Q: What does RPBE//r2SCAN+rVV10 give for the etch step (*N)Si(OH)3 + H2O(g) → *NH + Si(OH)4(g) (H2O breaking the last Si-N back bond, with a neighbouring group of the surface as the proton's relay; once the site has reacted with 2 H2O) on amorphous Si3N4 substrate covered with NH2 at 4.3 per nm² and NH at 4.3 per nm² (Si site with initial Si-O bond lengths of 1.63, 1.64 and 1.64 Å and Si-N of 1.71 Å, cleavage of the 1.71 Å bond, 1.16 nm² surface cell) (remark: not checked against measurements; a better way to the gas may need less; its edge-sharing tetrahedra may be unusually reactive; one patch of a glass that a learned potential made; one site of one small amorphous model; the surface is metastable, as it has a lower form)?
A: The desorption energy of the gaseous product is 0.38 eV.

Task: estimate the HSE06-D3(BJ)//r2SCAN+rVV10 with a CCSD(T) cluster correction result for the etch step (*Si)3SiH + Br(g) → (*Si)3Si• + HBr(g) (Br• taking H) on H-Si(111) surface with each top Si atom singly terminated (lateral cell size: 1.15 nm²) (remark: not checked against measurements; the product is barely a minimum).
Answer: desorption energy of the gaseous product 0.12 eV

Q: What does ωB97M-V//r2SCAN+rVV10 give for the etch step *Al + *OH + HI(g) → *Al-I + H2O(g) (HI turning OH into H2O) on amorphous Al2O3 with 7.2 OH per nm² (1.11 nm² cell) (remark: not checked against measurements; a better way to the gas may need less; one patch of a glass that a learned potential made; other bonds change too; the surface is metastable, as it has a lower form)?
A: The desorption energy of the gaseous product is 0.60 eV.

Q: What does rev-vdW-DF2//r2SCAN+rVV10 give for the etch step (*O)SiF3 + COF2(g) → *OCOF + SiF4(g) (COF2 breaking the last Si-O back bond; once the site has reacted with 2 HF) on amorphous SiO2 with 4.1 F per nm² (at the Si that starts bonded to F at 1.56, F at 1.57, F at 1.57 and O at 1.60 Å, whose 1.60 Å bond breaks, 1.45 nm² cell) (remark: not checked against measurements; a better way to the gas may need less; one patch of a glass that a learned potential made; one site of one small amorphous model; the surface is metastable, as it has a lower form)?
A: The desorption energy of the gaseous product is 0.33 eV.

Task: estimate the HSE06-D3(BJ)//r2SCAN+rVV10 result for the etch step *Ta + *OH + HF(g) → *Ta-F + H2O(g) (HF turning OH into H2O) on a-Ta2O5 (4.7 OH/nm²) (before the step the site Ta has bonds to O of 1.90, 1.90, 1.90, 2.04, 2.09 and 2.10 Å, 1.27 nm² slab cell) (remark: not checked against measurements; a better way to the gas may need less; one patch of a glass that a learned potential made; the surface is metastable, as it has a lower form).
Answer: desorption energy of the gaseous product 1.18 eV